DFT results

Substitutional W on the Ga site (WGa) in monoclinic Ga2O3 (charge 0, spin 3/2, on the Ga site with 6 O at a mean 2.00 Å, about Cs symmetry, nucleus: W with 6 O at 2.07 to 2.14 Å, part of the defect and with the most spin) was studied in PBEsol on HSE06 geometries (remark: transition-metal guests' couplings missed their lab check; much of the isotropic part may be the PAW potential's error; the PAW potential made test molecules' isotropic parts too large; the orbital term is left out, and may be large; the isotropic part lacks core polarization), where its ¹⁸³W isotropic hyperfine coupling constant equals -67.4 MHz. Within DD-PBE0 on HSE06 geometries, a W interstitial (W_i) in wurtzite GaN (#186) (charge +1, spin 1/2, about Cs symmetry, nucleus: W with 3 N at 1.81 to 2.16 Å and 4 Ga at 2.34 to 2.71 Å, part of the defect and with the most spin) (remark: transition-metal guests' couplings missed their lab check; much of the isotropic part may be the PAW potential's error; the PAW potential made test molecules' isotropic parts too large; the orbital term is left out, and may be large; the isotropic part lacks core polarization) is found to have a ¹⁸³W isotropic hyperfine coupling constant of -36.7 MHz. W on Hf's site next to Y on Hf's site in HfZrO4 (Pc) (polar orthorhombic phase, Hf and Zr in alternate (001) planes, charge 0, spin 1/2, about C1 symmetry, nucleus: W with 7 O at 1.89 to 2.25 Å, part of the defect and with the most spin) was studied in HSE06 (remark: transition-metal guests' couplings missed their lab check; much of the isotropic part may be the PAW potential's error; the PAW potential made test molecules' isotropic parts too large; the orbital term is left out, and may be large; the isotropic part lacks core polarization; in a test radical the isotropic part was over 25% off the all-electron value), where its ¹⁸³W isotropic hyperfine coupling constant equals -174 MHz. W on In's site next to a vacancy of Zn in InGaZnO4 (P2/m) (Ga and Zn ordered in rows, charge 0, spin 1/2, on the In site with 6 O at a mean 2.19 Å, about C1 symmetry, nucleus: W with 7 O at 1.87 to 2.60 Å, part of the defect and with the most spin) was studied in PBEsol on HSE06 geometries (remark: transition-metal guests' couplings missed their lab check; sensitive to the k-mesh; much of the isotropic part may be the PAW potential's error; the PAW potential made test molecules' isotropic parts too large; the orbital term is left out, and may be large; the isotropic part lacks core polarization), where its ¹⁸³W isotropic hyperfine coupling constant equals -86.8 MHz. Within HSE06, substitutional W on the Al site (WAl) in wurtzite AlN (#186) (charge -1, spin 2, about Cs symmetry, nucleus: W with 4 N at 2.03 to 2.17 Å, part of the defect and with the most spin) (remark: transition-metal guests' couplings missed their lab check; sensitive to the k-mesh; much of the isotropic part may be the PAW potential's error; the PAW potential made test molecules' isotropic parts too large; the orbital term is left out, and may be large; the isotropic part lacks core polarization; in a test radical the isotropic part was over 25% off the all-electron value) is found to have a ¹⁸³W isotropic hyperfine coupling constant of -18.3 MHz. Within DD-PBE0 on HSE06 geometries, interstitial W in zinc-blende GaAs (F-43m) (charge +3, spin 3/2, about Td symmetry, nucleus: W with 4 Ga at 2.69 to 2.70 Å and 6 As at 2.80 to 2.81 Å, part of the defect and with the most spin) (remark: transition-metal guests' couplings missed their lab check; much of the isotropic part may be the PAW potential's error; the PAW potential made test molecules' isotropic parts too large; the orbital term is left out, and may be large; the isotropic part lacks core polarization) is found to have a ¹⁸³W isotropic hyperfine coupling constant of -66.0 MHz.